First-principles data

[r2SCAN+rVV10] clean ruthenium (0001) surface, reaction [C5H14NSi]* + AlMe3 → Me* + [C5H14NSi]AlMe2* (AlMe3 = trimethylaluminium) at a full inhibitor layer of (dimethylamino)trimethylsilane (bound by SiMe3(NMe2) → SiC5H14N* + ½ H2; 1.9 per nm²), 1.57 nm² cell (remark: an unconfirmed saddle): q_Bader of the reacting Ru atom at the transition state = 0.11 e, q_Bader of the reacting N atom at the transition state = -1.59 e, q_Bader of the reacting Al atom at the transition state = 2.35 e, q_Bader of the reacting C atom at the transition state = -0.27 e